Simulation summary

1. MoAlB MAB phase, (0 0 1) slab, t_film = 4.6 Å: WC (remark: doubtful: it includes the strain energy of another functional's geometry) E_surf 2.95 J/m²